First-principles data

Q: What does DFT-HSE06 give for interstitial H in hexagonal La2O3 in P-3m1 (charge 0, spin 1/2, about D3d symmetry, nucleus: La with 7 O at 2.35 to 2.75 Å, 4.81 Å from the atom with the most spin, mean of 6 alike) (remark: this charge is never the stable one; the isotropic part lacks core polarization)?
A: The lanthanum-139 principal hyperfine constant closest to zero is 17.8 MHz, the principal ¹³⁹La hyperfine coupling of second-largest magnitude is 17.9 MHz and the lanthanum-139 principal hyperfine constant Azz (largest in magnitude) is 27.9 MHz.